Computed values

DFT (r2SCAN) run on Li3CaMnN3 in R-3, neutral N vacancy finished: M_tot(with vacancy) − M_tot(pristine) = 1 Bohr magnetons
DFT (r2SCAN) run on thorium cobalt carbide ThCoC₂ in Amm2, no. 38, neutral v_C defect finished: M_tot(with vacancy) − M_tot(pristine) = 2.17 Bohr magnetons
DFT (r2SCAN) run on lanthanum aluminum sulfide La₂AlS in Cmcm, no. 63, neutral v_Al defect finished: M_tot(with vacancy) − M_tot(pristine) = 0.00 Bohr magnetons
DFT (r2SCAN) run on bismuth niobium oxide BiNbO₄ in Cmc2₁, no. 36, neutral v_Nb defect finished: M_tot(with vacancy) − M_tot(pristine) = 1 Bohr magnetons
DFT (r2SCAN) run on manganese tantalum selenide Mn₂TaSe₆ in C2/m, no. 12, neutral v_Ta defect finished: M_tot(with vacancy) − M_tot(pristine) = -2.08 Bohr magnetons
r2SCAN+rVV10 run on thallium indium selenide TlIn₅Se₇ in P2₁/m, no. 11, neutral v_In defect finished: M_tot(with vacancy) − M_tot(pristine) = 0.00 Bohr magnetons
DFT (r2SCAN) run on Mg4HfN4 in P-1, neutral N vacancy (remark: unsure) finished: M_tot(with vacancy) − M_tot(pristine) = 0.00 Bohr magnetons
r2SCAN+rVV10 run on BaAg₂MnV₂O₈ in P-3, no. 147, neutral Va_O defect finished: M_tot(with vacancy) − M_tot(pristine) = 0.00 Bohr magnetons
DFT (r2SCAN) run on Mg2CdO3 in P-3m1, neutral O vacancy finished: M_tot(with vacancy) − M_tot(pristine) = 0.00 Bohr magnetons
DFT (r2SCAN) run on hafnium aluminum carbide Hf₅Al₃C in P6₃/mcm, no. 193, neutral v_Al defect finished: M_tot(with vacancy) − M_tot(pristine) = 0.00 Bohr magnetons
DFT (r2SCAN) run on Ca6Ag16N in Im-3m, neutral N vacancy finished: M_tot(with vacancy) − M_tot(pristine) = 0.00 Bohr magnetons
DFT (r2SCAN) run on Y3Zr2N4 in C2/m, neutral N vacancy finished: M_tot(with vacancy) − M_tot(pristine) = 0.00 Bohr magnetons